Simulation summary

## hexagonal boron nitride, H in an interstitial position (H_i), at the measured lattice, charge 0, spin 1/2, about C3v symmetry, nucleus: B with 1 H at 1.37 Å and 3 N at 1.48 Å, 1.37 Å from the atom with the most spin
r2SCAN on HSE06 geometries results
remark: this charge is never the stable one; in a test radical the isotropic part was over 25% off the all-electron value
isotropic hyperfine parameter a for ¹¹B: -27.2 MHz
dipolar hyperfine coupling T of ¹¹B (A∥ = a_iso + 2T): 8.05 MHz